MgCu5S5Se (P3m1), -1.5% biaxial strain in the (0001) plane by MACE-MPA-0 (machine-learned potential) → strain energy 3.075 meV/atom, average in-plane stress (tensile positive) -1.687 GPa
Ruddlesden-Popper distrontium stannate (#139), -1% axial strain in the [110] direction by PET-OMAD-S (machine-learned potential) → strain energy 0.680 meV/atom, σ_uniaxial (tensile > 0) -1.474 GPa
Cr₅Ir (#123), ε_biax = +1.5% in the (001) plane by MACE-MPA-0 (machine-learned potential) → strain energy 4.655 meV/atom, average in-plane stress (tensile positive) 4.037 GPa
Ag₂BaMgO₈V₂ (#147), +1.6% axial strain in the [0001] direction by DFT-PBEsol → strain energy 0.722 meV/atom, σ_uniaxial (tensile > 0) 1.288 GPa
O₈V₂W (#35), ε_biax = +0.5% in the (001) plane by MACE-MPA-0 (machine-learned potential) → strain energy 0.737 meV/atom, average in-plane stress (tensile positive) 1.800 GPa
In3PAs2 (Imm2), +1.6% biaxial strain in the (001) plane, other dimensions held by DFT (r2SCAN) → strain energy 5.655 meV/atom, average in-plane stress (tensile positive) 1.996 GPa
Ba₂Br₂MgS₂ (#139), ε_biax = +1.2% in the (001) plane by SevenNet-0 (machine-learned potential) → strain energy 1.925 meV/atom, average in-plane stress (tensile positive) 0.821 GPa
Ca₆Si₅SnSr₆ (#174), ε_biax = +1.5% in the (0001) plane by DFT (r2SCAN) → strain energy 3.228 meV/atom, average in-plane stress (tensile positive) 1.125 GPa